First-principles data

## Hf₄ZrN₅ (Immm), (010)-oriented surface, 6.8 Å thick
r2SCAN results
remark: doubtful
N(E) within ~0.2 eV of EF: 0.345 states/eV per atom

## NaLiTaNbO₆ (R3)
r2SCAN results
me*: 1.25 m0

## Mg₃SeO₆ (R3̄)
rSCAN results
remark: doubtful
orientationally averaged effective hole mass (harmonic average): 3.860 m0

## Mn₂NiAu (P4/mmm), (110)-oriented surface, 8.3 Å thick
PBEsol results
net magnetization: 2.14 Bohr magnetons per atom